| formula | space group | case | functional | isotropic ¹³C hyperfine coupling a [MHz] | axial ¹³C hyperfine coupling b (A∥ = a + 2b) [MHz] | net spin on the atom (in its Voronoi cell) [electrons] |
|---|---|---|---|---|---|---|
| cubic carbon | Fd-3m, no. 227 | Ag_C center, charge +1, spin 1, about C3v symmetry, nucleus: C with 4 C at 1.51 to 1.56 Å and 1 Ag at 2.50 Å, 1.51 Å from the atom with the most spin, mean of 3 alike | PBEsol on HSE06 geometries | -5.52 | 0.62 | 0.003 |